First-principles data

| formula | symmetry | method | θD from elastic constants [K] |
|---|---|---|---|
| LuScN2 | C2/m, #12 | PBEsol | 614.3 |